Computed values

r²SCAN run on CsUSbO₆ in Imma finished: E_f = -2.49 eV per atom
r²SCAN run on Nb₃SiN in Cmcm finished: E_f = -0.93 eV per atom
r²SCAN run on cubic perovskite KPaO₃ finished: E_f = -3.37 eV per atom
r²SCAN run on BaIn₂ in Imma finished: E_f = -0.66 eV per atom
r²SCAN run on DyPt₃Si₂ in Imma finished: E_f = -0.94 eV per atom
r²SCAN+rVV10 run on K2SnTe3 in Cmce finished: E_f = -0.84 eV per atom
r²SCAN run on TaCoB in P-62m finished: E_f = -0.61 eV per atom
r²SCAN run on Cs₂SnP₂ in Ibam finished: E_f = -0.51 eV per atom